Simulation summary

GGA-PBEsol run on ordered Y2Si2.5Ge0.5 [C2/m] finished: enthalpy of formation = -0.78 eV atom⁻¹
r²SCAN run on Na3Ag3As2 [R-3m] finished: hole effective mass (harmonic mean over directions) = 0.290 m0
PET-OMAD-S (machine-learned potential) run on Zr6CuSn [Pm-3] finished: enthalpy of formation = -0.20 eV atom⁻¹
BEEF-vdW run on UNi5 [F-43m], +4.5% biaxial strain in the (111) plane finished: minimum optical phonon frequency ω_min at the Γ point (imaginary modes negative) = 67.58 cm⁻¹
PET-OMat-S (machine-learned potential) run on ordered Cd2Mg0.5Hg0.5BeTe4 [Imm2], +2.4% shear deformation between [001] and [010] finished: elastic strain energy = 1.294 meV atom⁻¹, stress in shear = 0.523 GPa
r²SCAN run on Pb4HgSe5 [R-3m] finished: volume per atom = 28.2 A^3/atom
rMS-RPBEl run on beta-Be3N2, -1.5% equibiaxial strain in (0001) finished: hole effective mass (harmonic mean over directions) = 0.777 m0, elastic strain energy = 6.053 meV atom⁻¹, average in-plane stress (σ_xx + σ_yy)/2 (tensile > 0) = -9.069 GPa
r²SCAN run on Sr4PSbICl [P-1], P-1 order finished: electron effective mass = 0.42 m0
r²SCAN run on Cd2CoHgTe4 [Pmm2] finished: enthalpy of formation = -0.32 eV atom⁻¹
DFT-LDA run on C2H6N4Se2 [P2_1/c] finished: theoretical band gap = 1.34 eV
HSE run on Sc2C [P-3m1], -1.5% equibiaxial strain in (0001) finished: DOS near E_F (about ±0.2 eV) = 0.504 states/eV per atom, average band velocity magnitude at E_F = 2.742 10⁵ m/s, elastic strain energy = 6.790 meV atom⁻¹, average in-plane stress (σ_xx + σ_yy)/2 (tensile > 0) = -4.193 GPa
r²SCAN run on ZnAt2 [I-42d] finished: enthalpy of formation = -0.79 eV atom⁻¹